Simulation summary

* TiBiSc2O6 (R3): DFT (PBEsol) average volume per atom 12.3 Å³/atom
* CaCuH3 (Pm-3m): DFT (PBEsol) cell length a 3.567 angstrom
* monoclinic GaAlO3 (C2/m): DFT (PBE) (remark: doubtful: it includes the strain energy of another functional's geometry) formation enthalpy -2.37 eV per atom
* hcp lead, (0001) surface plane, 14.9 Å thick: DFT (PBE) electronic density of states near the Fermi level (within about 0.2 eV) 0.701 states/eV per atom
* BaSrHf2O6 (I-42m): DFT (PBEsol) conduction-band effective mass 0.61 m0
* NaSnN (P63mc), (11-20) surface plane, 5.0 Å thick: DFT (PBEsol) ionization potential (IP) 3.73 eV
* Mg2CdZn3O6 (R3): DFT-LDA (remark: doubtful: it includes the strain energy of another functional's geometry) formation enthalpy -2.01 eV per atom
* Y3C2I (P-3m1), (11-20) surface plane, 3.7 Å thick: HSEsol electron affinity (EA) 1.99 eV
* GaAl3As4 (P1): PBE+D3 theoretical widest DOS gap near the Fermi level EF 1.414 eV, theoretical occupied-unoccupied gap 1.414 eV [experimental value: Ga0.25Al0.75As (alloy, F-43m): band gap 2.0 eV (300 K, indirect, Schottky barrier photoresponse)]
* Al2SeS, neutral point defect V(S) in a sheet, 36-atom supercell: DFT (PBE) electron affinity (EA) 4.31 eV
* MgBe2PN (C2/m): PET-OMAD-S (machine-learned potential) largest normal-mode wavenumber at the simulation cell's Brillouin-zone center 723.7 cm-1, mixing energy relative to MgBe2N2 and MgBe2P2 in the P-3m1 structure 241.1 meV per atom
* SiGe (P63mc), (10-10) surface plane, H-passivated thin film, t = 6.8 Å: DFT (PBEsol) electron affinity (EA) 3.63 eV
* Sn3Se5S (R3): PBE+D3(BJ) average volume per atom 25.0 Å³/atom
* LaCu2 (P6/mmm), (11-20) surface plane, 10.7 Å thick: SevenNet-0 (machine-learned potential) surface energy γ 0.97 J/m2
* TaPO5, (100)-oriented slab, ~10 Å thick, indexed on the ordered crystal's axes, outermost O replaced by S: HSE06@PBE ionization potential (IP) 6.97 eV
* tetragonal platinum(II) sulfide, (101) surface plane, 18.1 Å thick: rev-vdW-DF2 theoretical Eg^dir 0.416 eV [experimental value: bulk PtS (P42/mmc): optical gap 0.8 eV (300 K, direct)]